DFT results

Within r2SCAN+rVV10, a free-standing (-111) slab of monoclinic (P21/c) ZrO2 with 6 cation layers (2 H2O per side, doping 2 Y_Zr and 1 V_O per 44 Å² cell, dopants in the top cation layer) (remark: not checked against measurements) is found to have a solution energy (taking up bixbyite Y2O3 and giving off monoclinic ZrO2) of -0.191 eV per Y.

a free-standing (111) slab of polar orthorhombic (Pca21) Hf0.5Zr0.5O2 with 6 cation layers (polar axis c, Hf and Zr in alternate planes, with 1 × (OH⁻ added on the positive face and H⁺ added on the negative face), doped with 2 Y for Hf and 1 O vacancy per 45 Å² cell, dopants in the outermost cation layer at the polarization's negative face) was studied in PBEsol on r2SCAN+rVV10 geometries (remark: not checked against measurements; includes a lasting rearrangement of the host), where its solution energy (taking up bixbyite Y2O3 and giving off monoclinic HfO2) equals -0.447 eV per Y.

a free-standing (111) film of 6 cation layers cut from polar orthorhombic (Pca21) HfO2 (polar axis c, with 1 × (OH⁻ added on the positive face and H⁺ added on the negative face), doped with 2 Y for Hf and 1 O vacancy per 45 Å² cell, dopants in the middle layers) was studied in PBEsol on r2SCAN+rVV10 geometries (remark: not checked against measurements), where its solution energy (taking up bixbyite Y2O3 and giving off monoclinic HfO2) equals 0.317 eV per Y.